DFT results

We ran r²SCAN with spin–orbit coupling on FeNi2S4 (space group Fd-3m, #227) and found that its spin-only magnetisation is 0.19 T.